DFT (PBEsol) gives a slab model of the (010) surface of Co3 Ir1 Ru1 (≈7-Å-thick layer, indices in the ordered crystal's lattice basis) a DOS within ~0.2 eV of E_F of 1.562 states/eV per atom, a spin polarization ratio near the Fermi energy of -18.89 % and a maximum atom-resolved spin moment of 1.454 μ_B.

WC predicts that Ni substituting for Ag in chalcopyrite AgAlSe2 [I-42d] (1 in 8) has a net spin magnetization integrated over the cell of 1 μ_B and a maximum atom-resolved spin moment of 0.813 μ_B.

HSE06 hybrid DFT gives a sheet of NpO2F2 [R-3m] (2 layers) a maximum atom-resolved spin moment of 1.122 μ_B.

HSE06 hybrid DFT gives neutral N_i in Al2 C1 N1 Ta4 [P-3m1, trigonal] (32-atom supercell, elemental reference states) (remark: doubtful: it includes the strain energy of another functional's geometry) a ΔE_f of -1.17 eV.